Simulation summary

- BaBi$_2$HfO$_6$ (R3), on the lattice of SrBi2HfO6: HSE calculated band gap 4.05 eV
- CeCoAl4 (Cmcm): PET-OMat-S (machine-learned potential) formation enthalpy -0.49 eV per atom
- In3AlN3Sb (Pm): PET-MAD-S 1.6 (machine-learned potential) cell volume per atom 18.9 A^3/atom
- rutile vanadium dioxide: GGA-PBEsol density of states N(E) averaged over approximately E$_F$ ± 0.2 eV 0.503 states/eV per atom, spin polarization P close to the Fermi level 82.94 %, highest spin moment of any atom 1.015 μB
- C$_7$H$_6$N$_4$Se$_3$ (P-1): r2SCAN+D4 effective mass of electrons 1.79 m_e
- Cs3SbO4 (Imm2): SCAN0 calculated minimum direct band gap 5.383 eV
- yttrium zirconate pyrochlore, +2.4% uniaxial strain along [001]: GGA-PBEsol calculated minimum direct band gap 2.717 eV
- RbHgBr$_3$ (Pm-3m): r²SCAN formation enthalpy -1.21 eV per atom